Calculated properties

tetragonal InZr<sub>2</sub> (I4/mmm, No. 139) by LDA (remark: without LO-TO splitting) -> ω<sub>max</sub>(Γ) 180 cm-1